Computed values

PBEsol predicts that a neutral Cu-on-Pd antisite in Pd4NiCu3 (space group P4/mmm) (32-atom cell) has a N(E) within ~0.4 eV of EF of 0.950 states/eV per atom, a near-EF spin polarization of -33.53 %, a M_tot per cell of 5.175 Bohr magnetons and a highest spin moment of any atom of 0.848 Bohr magnetons. HSEsol gives a (010) slab of SrCF (space group C2/m) (6.1 Å film) (remark: doubtful: it includes the strain energy of another functional's geometry) a surface energy σ of 0.7 J/m². HSE06 predicts that a (010) slab of BaAuBiSe3 (space group P21/m) (4.2 Å film) (remark: doubtful: the cells may differ in a second way, such as a distortion that only some of them made, so their differences needn't come from the stated change) has an EA of 3.0 eV. PET-OMat-S (machine-learned potential) predicts that neutral Va_Hg (site 4 of 5) in CdHg5Te6 (space group P3m1) (36-atom cell, from the pure elements) has a defect formation energy of 1.4 eV. SevenNet-0 (machine-learned potential) gives Ti2N2O (space group Cmc21) an enthalpy of formation of -1.9 eV/atom. PBEsol gives Ag_Mg in MgPt5As (space group P4/mmm) (1 in 4) a N(E) within ~0.4 eV of EF of 0.534 states/eV per atom. LDA gives Sb4TeSe3Br4 (space group P3m1) an effective mass of electrons of 0.54 m_0. PBEsol+U predicts that a sheet of FeWO4Cl (space group P4/nmm) (1 layer) (remark: not the ground state) has an ionisation energy of 8.2 eV. PBEsol gives a (11-20) slab of IrCo (space group P-6m2) (6.6 Å film) a surface energy σ of 3.2 J/m². PBEsol predicts that LuGaC (space group P21/m) has a V/N of 15 Å^3/atom. rev-vdW-DF2 predicts that PtSSe (space group P-3m1) has a V/N of 19 Å^3/atom. HSE06 gives a (010) slab of Ir2S3 (space group Pbcn) (9.0 Å film) (remark: doubtful: it includes the strain energy of another functional's geometry) a surface energy σ of 1.5 J/m².